Simulation summary

[DFT-r2SCAN] amorphous In-Ga-Zn oxide (In:Ga:Zn = 3:1:1), In atom (bonded to 4 O and 1 H; to 6 O without the defect; 2.04 Å from the defect) at an O vacancy holding one H (charge +1; as H on metal; the missing O was bonded to 4 In; nearest metals In at 2.1 Å, In at 2.3 Å, In at 2.3 Å, In at 2.5 Å and In at 3.1 Å) (remark: such values missed their lab check, which had only other elements; a learned potential made the glass): ¹¹⁵In NQCC (C_Q) = -159 MHz, electric-field-gradient (EFG) asymmetry η = 0.84
[r2SCAN + a Boltzmann size-effect model] D1a WNi₄, single-crystalline, (101) top surface, I ∥ [111̄], specularity parameter p = 0 at all surfaces (remark: not checked against measurements; its bulk resistivity comes from a calculation that missed its lab check): resistivity of a 5 nm wide square wire at 295 K = 59.7 micro-ohm cm, resistivity of a 10 nm wide square wire at 295 K = 44.7 micro-ohm cm, resistivity of a 20 nm wide square wire at 295 K = 37.2 micro-ohm cm
[HSE06 ΔSCF on r2SCAN+rVV10 geometries] (2×2) adatom and rest-atom reconstruction of bare Si(111), C atom (bonded to 2 O and C, and to Si of the surface) of intact adsorbed acetic acid, surface coverage 0.65 nm⁻² (remark: not checked against measurements; the real surface's full reconstruction is left out; at best metastable, as a reacted form is lower; a bond of the surface opens): C 1s binding energy shift relative to C bonded to 2 O and C in gas-phase AcOH = -3.44 eV
[binary-encounter-Bethe (BEB) theory on G0W0 levels//ωB97X-D3(BJ)] gaseous ZnH(OtBu), name: (tert-butoxo)hydridozinc (remark: not checked against measurements): total electron-impact ionization cross section Q_ion(70 eV) = 16.4 Å², total electron-impact ionization cross section Q_ion(100 eV) = 16.3 Å², total electron-impact ionization cross section Q_ion(200 eV) = 13.6 Å², total electron-impact ionization cross section Q_ion(500 eV) = 8.46 Å², total electron-impact ionization cross section Q_ion(1000 eV) = 5.30 Å²
[PBEsol ΔSCF on r2SCAN+rVV10 geometries] pristine MgO (100) facet, C atom (bonded to O and 2 C, and to O of the surface) of intact adsorbed hexafluoroacetylacetone (enol), surface coverage 0.71 nm⁻² (remark: not checked against measurements; at best metastable, as a reacted form is lower; a bond of the surface opens): C 1s core-level shift vs. gas-phase hexafluoroacetylacetone (reference C bonded to O and 2 C, 1.23, 1.43 and 1.54 Å from its non-H neighbours) = -1.32 eV
[r2SCAN+rVV10] amorphous Si₂N₂O terminated with 1.7 NH₂, 3.4 OH and 3.4 NH groups per nm², etch step (*NH)2(*O)Si(OH) + HF(g) → (*NH)2(*O)SiF + H2O(g) (HF replacing OH), attack on the 1.62 Å bond of the Si with pre-reaction bonds to O (1.62, 1.66 Å) and N (1.70, 1.73 Å), in a cell of 1.18 nm² (remark: this method missed its lab check on barriers; its edge-sharing tetrahedra may be unusually reactive; one patch of a glass that a learned potential made; one site of one small amorphous model; the surface is metastable, as it has a lower form): energy barrier from the adsorbed reactants to the transition state = 1.47 eV
[LAK on r2SCAN geometries] amorphous Ga2O3, Ga atom (with a share of the trapped electrons; neighbours O at 1.88, 1.97, 2.08 and 2.08 Å; nearest metal Ga at 2.54 Å; 1.65 Å from the defect) at an O vacancy (charge 0; the missing O was bonded to 3 Ga; nearest metals Ga at 1.4 Å, Ga at 1.7 Å, Ga at 2.3 Å, Ga at 3.0 Å and Ga at 3.6 Å) (remark: such values missed their lab check; a learned potential made the glass): NQCC C_Q for Ga-71 = -28.5 MHz, electric-field-gradient (EFG) asymmetry η = 0.16
[DFT-r2SCAN] amorphous InGaZnO_x (In/Ga/Zn molar ratio 3/2/1), O atom (bonded to 3 In and 1 Ga; to 3 In without the defect; 3.94 Å from the defect) at an O vacancy (charge +2; the missing O was bonded to 1 In and 2 Ga; nearest metals In at 2.3 Å, Ga at 2.3 Å, Ga at 2.4 Å, In at 2.9 Å and In at 3.4 Å) (remark: not checked against measurements; a learned potential made the glass; includes a lasting rearrangement of the glass; without the cell's charged background, about 0.2 eV higher per unit of positive charge; with the core hole its sign may differ): initial-state O 1s core-level shift (CLS) from the mean O binding energy in the defect-free film = 0.69 eV, O 1s binding energy shift in the initial-state approximation, relative to the same atom without the defect = 0.75 eV
[r2SCAN+rVV10] low-cristobalite SiO₂(101) with 4.9 single silanol groups per square nanometre, reaction O-Ti(C5H5)(NMe2)2* + O3 → O-Ti(NMe2)2(C5H5O3)* (oxidant's insertion; following O-H* + TiCp(NMe2)3 → O-Ti(C5H5)(NMe2)2* + HNMe2; the grafted Ti is bonded to one O of the surface), A = 1.63 nm² per surface cell: distance between C and O at the transition state, the shorter of two bonds the reaction forms = 1.68 Å, distance between C and O at the transition state, the longer of two bonds the reaction forms = 2.69 Å, νi(TS), lower bound = 269 cm^-1
[HSE06 ΔSCF on r2SCAN geometries] amorphous In-Ga-Zn oxide (In:Ga:Zn = 10:1:1), In atom (with a share of the trapped electrons; neighbours O at 2.15, 2.21, 2.27, 2.36 and 2.36 Å; nearest metal In at 2.74 Å; 2.72 Å from the defect) at interstitial H (charge -1; as a hydroxyl; nearest metals Ga at 2.4 Å, In at 2.6 Å, In at 2.7 Å, In at 2.7 Å and In at 3.2 Å) (remark: not checked against measurements; a learned potential made the glass; metals trap two of the electrons, and in HSE06 such forms are almost never as stable as charge +1; includes a lasting rearrangement of the glass; without the cell's charged background, about 0.2 eV higher per unit of positive charge): In 3d chemical shift in binding energy, referenced to the average of all In sites in the defect-free film = -0.03 eV
[DFT-r2SCAN] Al diffusion along the [11̄00] symmetric tilt boundary with a (112̄3) boundary plane in hcp Ru (remark: this method missed its lab check): Q = E_f + Em along [11̄00] (E_f = 0 if no defect must form) = 2.26 eV, Q = E_f + Em along [112̄2̄] (E_f = 0 if no defect must form) = 2.79 eV, change in diffusion activation energy from bulk to boundary (direction of lowest activation energy) = -2.50 eV, activation energy in the easiest direction minus the bulk value, plus the segregation energy = -3.28 eV
[LAK on r2SCAN geometries] amorphous In-Ga-Zn oxide (In:Ga:Zn = 5:1:3), O atom (bonded to 3 In; 3.91 Å from the defect) at interstitial H (charge +1; as a hydroxyl; nearest metals Ga at 2.3 Å, In at 2.5 Å, Ga at 2.8 Å, In at 2.9 Å and Zn at 3.0 Å) (remark: such values missed their lab check; a learned potential made the glass; includes a lasting rearrangement of the glass): ¹⁷O quadrupolar coupling constant C_Q = 4.88 MHz